Computed values

rev-vdW-DF2 gives the band of the O-H stretch of hydrogen-bonded OH bonded to Si (the lower in wavenumber of 2 such; one mode per cell) at the reacting site after the step Sn-O-H* + HfCl4 → Sn-O-HfCl3* + HCl (earlier: SnCl4 binds at O-H and loses Cl as HCl, then H2O replaces the grafted group's Cl with OH, releasing HCl (three times)) on hydroxylated (101) face of α-cristobalite SiO2 with 4.9 OH nm⁻² present as single silanols (1.6 nm² cell) (remark: the product may have lower forms) a mean length of the stretching bonds of 0.983 Å.
r2SCAN+rVV10 gives the band of the symmetric Mo-O stretch of O bonded to Mo and three Zn (mixed with the Zn-O stretch of O bonded to Mo and three Zn; one mode per cell) at the reacting site after the step MoO2Cl2 → MoO2Cl* + Cl* on bare wurtzite ZnO(10-10) (1.3 nm² cell) (remark: not checked against measurements; the product may have lower forms) an infrared intensity (per cell, field normal to the surface) of 49 km/mol.
r2SCAN meta-GGA gives interstitial gallium diffusion in zinc-blende BN (path: the lowest for long-range travel, charge +1) (remark: not checked against measurements) a migration barrier of 5.42 eV.
binary-encounter-Bethe (BEB) theory on G0W0 levels//ωB97X-D3(BJ) gives gaseous W(PH3) (name: (phosphine)tungsten) (remark: not checked against measurements; a ground state's spin is unsure) a total electron-impact ionization cross section at 8 eV of 1.65 Å², a total electron-impact ionization cross section at 10 eV of 3.68 Å², a total electron-impact ionization cross section at 12 eV of 5.31 Å², a total electron-impact ionization cross section at 15 eV of 7.36 Å², a total electron-impact ionization cross section at 20 eV of 10.2 Å² and a total electron-impact ionization cross section at 30 eV of 13.2 Å².
PBEsol ΔSCF on r2SCAN geometries gives an O atom (bonded to 3 Hf at 2.03 to 2.29 Å; 3.3 Å from the defect's centre; 4.4 Å into the amorphous HfO2 from the electrode's outer plane) at interstitial O (1.8 Å into the amorphous HfO2 from the electrode's outer plane) in a stack of a-HfO2 between two Ti3AlC(001) contacts (remark: atoms' shifts narrowly missed their lab check; one small model of the interface; the stack's own moments are left out; the oxide's binding energies are probably too high) a core-level O 1s binding energy (from the Fermi level, calibrated to one measured line) of 531.65 eV.
RPBE//rev-vdW-DF2 predicts that MoF5* → MoF4* + F* on Mo(110) already carrying 10.7 × 10¹⁴ NH/cm² (1.12 nm² cell) (remark: the barrier may be too high, as the path starts above the reactants' lowest state; the saddle has no imaginary mode on a rigid slab; the layer rearranges into a higher form than its reference, and a lower one may exist) has an energy of the transition state relative to the gas-phase reactant of -0.30 eV and an energy of the transition state less that on the clean surface, both relative to the gas of 2.19 eV.
r2SCAN+rVV10 gives the band of the symmetric C-H stretch of CH3 bonded to In (2 modes per cell) at the reacting site after the step O-H* + InMe3 → O-InMe2* + CH4 on hydroxylated m-HfO2(-111) (2.3 terminal OH and 2.3 μ-OH per nm²) (1.3 nm² cell) (remark: not checked against measurements; noisy force constants; the product may have lower forms) an infrared intensity (per cell, field normal to the surface) of 6.5 km/mol.
r2SCAN+rVV10//rev-vdW-DF2 gives the reaction Ni(iPr-amd)* → Ni* + iPr-amd* on Al-terminated NiAl(100) (iPr-amd: N,N'-diisopropylacetamidinate) (remark: this method puts whole depositions too far uphill) a reaction energy (each species adsorbed separately) of -0.14 eV.
DD-PBE0 on HSE06 geometries predicts that a pair made of a lanthanum-on-zirconium substitution and a fluorine-on-oxygen substitution in zircon (ZrSiO4) (charge +1, spin 1/2, about C1 symmetry, nucleus: O with 1 Si at 1.66 Å and 2 Zr at 2.21 to 2.30 Å, 2.26 Å from the atom with the most spin) (remark: the defect's images may have set the spin's place; the sign means little, as η is near 1) has a quadrupole coupling eQVzz/h of ¹⁷O of 4.23 MHz.
collision-limit rate theory on r2SCAN-D4//ωB97X-D3(BJ) predicts that the gas-phase ligand exchange TaH3F2 + BH3 → TaH4F + BH2F (remark: not checked against measurements; no saddle was found, and the real rate may be far lower; the pair may be trapped as a complex) has a log10 of an upper bound on the rate constant in cm³ molecule⁻¹ s⁻¹ (100 °C, high-pressure limit) of -20.5, a log10 of an upper bound on the rate constant in cm³ molecule⁻¹ s⁻¹ (200 °C, high-pressure limit) of -17.8, a log10 of an upper bound on the rate constant in cm³ molecule⁻¹ s⁻¹ (300 °C, high-pressure limit) of -16.1 and a log10 of an upper bound on the rate constant in cm³ molecule⁻¹ s⁻¹ (400 °C, high-pressure limit) of -14.8.
HSE06 ΔSCF on r2SCAN geometries predicts that a metal with a share of the trapped electrons at an O vacancy holding one H (charge -1; with two electrons trapped on metals) in a-InZnO (In:Zn = 1:2) (remark: not checked against measurements; a learned potential made the glass; most sites may ionize in a larger cell; some sites include a lasting rearrangement of the glass; most sites are probably less stable than at charge +1) has a scatter (1σ) of the core-level In 3d binding-energy shift (over 21 sites where that is In) of 0.27 eV and a scatter (1σ) of the core-level Zn 2p binding-energy shift (over 19 sites where that is Zn) of 0.32 eV.
r2SCAN meta-GGA predicts that vacancy-mediated migration of niobium in Ni2Si in Pnma (on Ni's site, paired with a vacancy of Ni, axes b < a < c, rich limits set by the pure elements or spontaneous vacancies, ignoring other compounds) (remark: this method missed its lab check; diffusion in real samples may be far faster) has an activation energy of diffusion with equilibrium vacancies (Ni-rich) of 2.72 eV and an activation energy of diffusion with equilibrium vacancies (Si-rich) of 1.93 eV.
transition-state theory on PBEsol with r2SCAN+rVV10's prefactor gives a single Cu adatom on monolayer WS2 (remark: the same calculation in r2SCAN+rVV10 missed its lab check on barriers) a rate per path of hopping in the easiest direction (25 °C) of 6.9e+07 s⁻¹, a rate per path of hopping in the easiest direction (100 °C) of 6.4e+08 s⁻¹, a rate per path of hopping in the easiest direction (250 °C) of 8.1e+09 s⁻¹ and a rate per path of hopping in the easiest direction (400 °C) of 3.3e+10 s⁻¹.
HISS gives V_O in a-In-Ga-Zn-O (In:Ga:Zn = 3:1:2) (168-atom sample no. 3) (remark: a learned potential made the glass; not checked against measurements; corrected for the glass's own relaxation) a long-range migration barrier from the deepest site (charge +2) of 1.59 eV.
DD-PBE0 on HSE06 geometries gives a pair made of an interstitial beryllium atom and a phosphorus-on-nitrogen substitution in GaN (charge +1, spin 1/2, about Cs symmetry, nucleus: Ga with 4 N at 1.93 to 1.94 Å, 4.57 Å from the atom with the most spin) (remark: this charge is never the stable one; the isotropic part lacks core polarization) an isotropic ⁶⁹Ga hyperfine coupling a of 56.8 MHz and an axial ⁶⁹Ga hyperfine coupling b (A∥ = a + 2b) of 2.44 MHz.
PBEsol on HSE06 geometries gives a pair made of a nitrogen vacancy defect and a zirconium-on-aluminum substitution in AlN (charge 0, spin 1, about Cs symmetry, nucleus: Zr with 4 N at 2.10 to 2.86 Å, part of the defect and with the most spin) a net spin on the atom (in its Voronoi cell) of 0.733 electrons.
LAK on r2SCAN geometries predicts that a Zn atom (bonded to 4 O and 1 H; to 4 O without the defect; 1.74 Å from the defect) at interstitial H (charge -1; as H on metal; nearest metals Ga at 1.7 Å, Zn at 1.7 Å, Ga at 3.0 Å, Ga at 3.1 Å and Ga at 3.2 Å) in a-GaZnO (Ga:Zn = 5:1) (remark: such values missed their lab check; a learned potential made the glass; usually not the lowest form at this charge; includes a lasting rearrangement of the glass) has a quadrupole coupling C_Q of ⁶⁷Zn of -17.1 MHz.
r2SCAN+rVV10 predicts that a 5-atom Mg cluster on Ag(111) (lowest flat-lying form) has a shortest Mg-Mg distance within the cluster of 3.08 Å, a shortest distance to a surface Ag atom of 2.66 Å, a net Bader charge on the cluster of 4.35 e, a net Hirshfeld spin moment on the cluster of 0.0 μB and an adhesion energy against the free cluster frozen in this shape (positive if bound) of 7.21 eV.
rev-vdW-DF2//r2SCAN+rVV10 gives the reaction P(SiH3)3(g) → P(SiH3)2* + SiH3* (dissociative adsorption) at the two atoms of one dimer (bare Ge and bare Ge) on otherwise H-terminated Ge(001)-(2×1) (2.56 nm² cell) (remark: not checked against measurements) an adsorption energy before reaction (negative if bound) of -1.24 eV and a reaction energy (from the separated reactants to the product) of -1.74 eV.
ωB97M-V//ωB97X-D3(BJ) gives the gas-phase dissociative ionization e⁻ + ScCl2(NEt2) → ScCl2⁺ + NEt2 + 2 e⁻ (remark: not checked against measurements) a thermochemical threshold energy at 0 K of 10.98 eV.
HSE06 hybrid DFT gives interstitial H near the interface of Si3N4 on the polar faces of GaN (3.7 Å into the GaN from interface 1, the Ga face, (0001), of GaN against Si3N4, bonded to 1 N at charge +1, bonded to 2 Ga at charge -1) (remark: one site in one model; its depth differs with its charge; this method missed its lab check) a transition level above valence band of GaN (+1/-1) of 2.83 eV, a transition level below conduction band of GaN (+1/-1) of 0.38 eV, a transition level above valence band of amorphous Si3N4 (+1/-1) of 2.28 eV and a transition level below conduction band of amorphous Si3N4 (+1/-1) of 2.17 eV.
LAK on r2SCAN geometries predicts that an In atom (neighbours O at 2.06, 2.11, 2.13, 2.25, 2.29 and 2.62 Å; nearest metal Ga at 2.92 Å; 5.06 Å from the defect) at an O vacancy holding one H (charge 0; as H on metal; the missing O was bonded to 2 Ga and 2 Zn; nearest metals Ga at 1.8 Å, Zn at 1.8 Å, Zn at 2.5 Å, Ga at 2.6 Å and Zn at 3.3 Å) in amorphous oxide with a metal composition of In:Ga:Zn = 1:1:4 (remark: a learned potential made the glass; it may ionize in a larger cell; this form is never the stable one in HSE06) has a net s spin on the atom (in its PAW sphere) of 0.003 electrons, a net p spin on the atom (in its PAW sphere) of 0.001 electrons and a net d spin on the atom (in its PAW sphere) of 0.000 electrons.
LAK on r2SCAN geometries predicts that an In atom (with a share of the trapped electrons; neighbours O at 2.10, 2.12, 2.21 and 2.25 Å; H at 2.35 Å; nearest metal In at 2.99 Å; 1.93 Å from the defect) at an O vacancy with one H 2.5 Å away (charge -1; as H on metal; the missing O was bonded to 4 In; the metals nearest to the vacant site are In at 1.9 Å, In at 2.0 Å, In at 2.0 Å, In at 2.4 Å and In at 3.7 Å) in amorphous oxide with a metal composition of In:Ga:Zn = 4:1:1 (remark: such values missed their lab check, which had only other elements; a learned potential made the glass; the structure isn't a minimum in HSE06; it may ionize in a larger cell; metals trap two of the electrons, and in HSE06 such forms are almost never as stable as charge +1; includes a lasting rearrangement of the glass) has a quadrupole coupling C_Q of ¹¹⁵In of -204 MHz and a field-gradient asymmetry η of 0.44.
r2SCAN-D4//ωB97X-D3(BJ) predicts that gaseous AlMe2(hmds) (name: (bis(trimethylsilyl)amido)dimethylaluminium) (remark: not checked against measurements; the ion is at best metastable) has an adiabatic electron affinity of 0.13 eV and an anion vertical detachment energy of 1.23 eV.